Simulation summary

- HfO2(-111) (monoclinic, clean surface), surface Hf atom (bonded to 6 O, and to O of the adsorbate; 1.3 Å below the adsorbate-free surface's top heavy atom) beside intact adsorbed H2O, adsorbed at a surface density of 0.76 × 10¹⁴ per cm²: r2SCAN ΔSCF on r2SCAN+rVV10 geometries (remark: its lab check passed, but had no case like this; its calibration, in a metal, may not carry over; at best metastable, as a reacted form is lower; less sure for a transition metal in a compound) Hf 4f7/2 core ionization energy (relative to the vacuum level of the surface with no adsorbate, calibrated using one experimental peak) 21.66 eV
- α-cristobalite SiO2(101) with 4.9 single silanols per nm², Hf atom (bonded to 4 F, and to 2 O of the surface) of intact adsorbed HfF4, coverage 0.61 per nm²: HSE06 ΔSCF on r2SCAN+rVV10 geometries (remark: its lab check passed, but had no case like this; its calibration, in a metal, may not carry over; less sure for a transition metal in a compound) Hf 4f7/2 core ionization energy (relative to the vacuum level of the surface with no adsorbate, calibrated using one experimental peak) 23.69 eV
- clean (110) surface of InP, Hf atom (in Cl3Hf; bonded to 3 Cl, and to P of the surface) of the adsorbed product of the step HfCl4 → HfCl3* + Cl*, adsorbed at a surface density of 0.68 × 10¹⁴ per cm²: HSE06 ΔSCF on r2SCAN+rVV10 geometries (remark: its lab check passed, but had no case like this; its calibration, in a metal, may not carry over; the product may have lower forms; less sure, as electrons probably drifted into a level that the hole pulls down; less sure for a transition metal in a compound) Hf 4f7/2 core ionization energy (relative to the vacuum level of the surface with no adsorbate, calibrated using one experimental peak) 22.17 eV
- β-Si3N4(0001) (6.0 NH2/nm², 6.0 NH/nm²), Hf atom (in C7H13HfN2; bonded to 2 N and 5 C, and to N of the surface) of the adsorbed product of the step N-Hf(C5H5)(NMe2)2* + NH3 → N-Hf(C5H5)(NH2)(NMe2)* + HNMe2 (earlier: HfCp(NMe2)3 binds at N-H and loses NMe2 as HNMe2), adsorbed at a surface density of 0.67 × 10¹⁴ per cm²: PBEsol ΔSCF on r2SCAN+rVV10 geometries (remark: its lab check passed, but had no case like this; its calibration, in a metal, may not carry over; the product may have lower forms; less sure for a transition metal in a compound) Hf 4f7/2 core ionization energy (relative to the vacuum level of the surface with no adsorbate, calibrated using one experimental peak) 19.25 eV